With harmonic transition-state theory on r2SCAN+rVV10//rev-vdW-DF2, we obtain for the reaction AlCpI* → AlI* + (Cp)* on Al-terminated D023-ZrAl3(110) (remark: the same calculation in rev-vdW-DF2 missed its lab check on barriers) a log10(k_f/s⁻¹) at 200 °C of 8.7, a log10(k_f/s⁻¹) at 300 °C of 9.4, a log10(k_f/s⁻¹) at 400 °C of 9.8 and a log₁₀(k_−1/s⁻¹), reverse step, per site with θ = 1 for each reacting adsorbate, T = 300 °C of 10.9.

Calculations on Pt on Si's site in 4H-SiC (P63mc) (4H polytype, charge 0, spin 1, on the hexagonal site of Si, about Cs symmetry, nucleus: C with 4 Si at 1.88 to 1.89 Å, 4.76 Å from the atom with the most spin, mean of 4 alike) with r2SCAN on HSE06 geometries (remark: the ground state is unsure; in a test radical the isotropic part was over 25% off the all-electron value) yield an isotropic ¹³C hyperfine coupling constant of 8.03 MHz and a ¹³C anisotropic hyperfine parameter b (A∥ = a + 2b) of 1.19 MHz.

With r2SCAN+rVV10, we obtain for the etch step Cl2(g) → Cl (on 1 Al) + Cl (on 1 O) (Cl2 breaking its Cl-Cl bond) on clean (1-102) face of α-phase Al2O3 (in-plane cell area of 1.22 nm²) a highest occupied level of the slab relative to the vacuum level before reaction of -6.57 eV, a pre-reaction lowest unoccupied energy level of the slab with respect to vacuum of -1.81 eV and a difference in outward supercell dipole between the transition state and the starting surface (TS minus surface) of -0.23 e Å.

Calculations on an O atom (bonded to 4 In; 2.74 Å from the defect) at interstitial H (charge -1; as H on metal; nearest metals Zn at 1.7 Å, In at 2.2 Å, In at 2.4 Å, Zn at 3.1 Å and In at 3.1 Å) in non-crystalline In-Zn oxide of metal composition In:Zn = 5:1 with HSE06 on r2SCAN geometries (remark: such values missed their lab check; a learned potential made the glass; usually not the lowest form at this charge; includes a lasting rearrangement of the glass) yield a C_Q(¹⁷O) of -2.39 MHz.